DFT results

At the rev-vdW-DF2 level, ZnEt2 adsorbed on bare NiSi(010), in the setting Pnma, whose b is the shortest axis (coverage 0.44 per nm², intact) (remark: the thin slab distorts; the surface is metastable, as it has a lower form; at best metastable, as a reacted form is lower in r2SCAN+rVV10) shows a shortest bond length between an Zn atom of the adsorbate and an Ni atom of the surface of 2.42 Å.